Simulation summary

formula & symmetry & system & method & remark & result \\
\hline
InAl$_2$NP$_2$ & No. 44 & - & r2SCAN & - & lowest zone-center optical phonon frequency (negative if imaginary) 125.9 cm^-1; mean κ$_{lat}$ (T = 300 K) 29.73 W/mK; directionally averaged lattice thermal conductivity at 300 K without isotope scattering 29.80 W/mK \\
KCl$_2$ & No. 139 & - & MACE-MPA-0 (machine-learned potential) & - & lowest zone-center optical phonon frequency (negative if imaginary) 45.28 cm^-1 \\
LaHfBiO$_6$ & No. 149 & - & HSE06 & without LO-TO splitting & highest-frequency Γ mode without LO–TO splitting 644 cm^-1 \\
Nb2MoAl & Ama2 & - & HSE06 & - & volume per atom 16.4 A^3/atom \\
GaAl$_2$N$_3$ & No. 156 & - & PET-OMat-S (machine-learned potential) & - & mean κ$_{lat}$ (T = 300 K) 122.8 W/mK; basal-plane (⊥ c) lattice thermal conductivity at T = 300 K 144.8 W/mK; lattice thermal conductivity in the c direction at 300 K 78.64 W/mK; directionally averaged lattice thermal conductivity at 300 K without isotope scattering 129.3 W/mK \\
orthorhombic PrCu2B2 & Fmmm & - & PBEsol & - & density of states within about 0.4 eV of the Fermi energy 1.560 states/eV per atom; spin polarization near the Fermi level 72.27 %; maximum local spin moment 1.573 Bohr magnetons \\
HfTiO & P3m1 & on the lattice of HfZrO & HSE06 & without LO-TO splitting & highest-frequency Γ mode without LO–TO splitting 340 cm^-1 \\
Sc$_4$AuCu$_3$ & No. 123 & - & HSEsol & - & computed bandgap energy 0.00 eV \\